Mn₂IrRh₂PtAl₂ (P4̄m2, No. 115); AM05; density of states within about 0.2 eV of the Fermi level 0.307 states/eV per atom; spin polarisation near the Fermi level 46.94 %; largest spin moment on one atom 3.550 μB